second transition state in the aqueous cleavage of the Ge-H bond of GeH(SiH3)F-H (a cluster model of SiGe) by HF2⁻, 3 further explicit waters, etchant at 1 mol/L, associative path; at this point: Ge-H breaks and H transfer / B3LYP-D4/C-PCM / r(Ge–H_leaving): 1.960 angstrom / imaginary frequency (absolute value): 542 1/cm
gaseous AsHBr2, name: dibromoarsine / ωB97M-V without VV10//ωB97X-D3(BJ) / dipole moment: 1.75 D